Q: What does r2SCAN+rVV10 give for a free-standing (010) film of 8 cation layers cut from polar orthorhombic (Pca21) HfO2 (polar axis c, in-plane lattice relaxed, with areas as cut, bare) (remark: not checked against measurements)?
A: The E_surf (mean of both faces) is 2.32 J/m2, the excess energy over the monoclinic bulk crystal (space group P21/c) is 521.0 meV per cation, the bulk energy difference ΔE, parent phase minus monoclinic (P21/c) phase is 44.8 meV per cation and the absolute value of the vacuum-level discontinuity across the film is 0.00 eV.

Task: estimate the one-shot HSE06 on r2SCAN+rVV10 orbitals and geometries result for a free-standing (111) slab of polar orthorhombic (Pca21) Hf0.5Zr0.5O2 with 5 cation layers (c as the polar axis, Hf and Zr alternating plane by plane, 45 Å² slab cell with 1 × (F replacing O on its negative face plus F⁻ added on its positive face)) (remark: not checked against measurements).
Answer: E_surf (mean of both faces, relative to the crystal and free HF and H2O at 0 K) 0.76 J/m2, energy measured from bulk monoclinic (P21/c) and reservoirs of free HF and H2O at 0 K 281.9 meV per cation, bulk energy difference ΔE, parent phase minus monoclinic (P21/c) phase 66.1 meV per cation, surface charge-pair formation energy E_f with respect to the clean film (per pair, HF in, H2O out, favorable if negative) -3.023 eV and ionization energy shift with respect to the bare film (referenced to the bulk band edge, average of both faces) 0.12 eV

Task: estimate the LDA on r2SCAN+rVV10 geometries result for a substrate-free ZrO2 film 8 cation layers thick, cut parallel to the (011) plane of the monoclinic P21/c crystal (surface excess of 1 O per 38 Å² on each side, as peroxo species) (remark: not checked against measurements).
Answer: E_surf (mean of both faces, relative to the crystal and free O2 at 0 K) 1.60 J/m2, E − E_ref (ref.: bulk monoclinic P21/c with isolated O2 at 0 K) 474.9 meV per cation, ΔE per O added as peroxide (from bare film + O2, ΔE < 0 favourable) -0.200 eV and absolute value of the vacuum-level discontinuity across the film 0.01 eV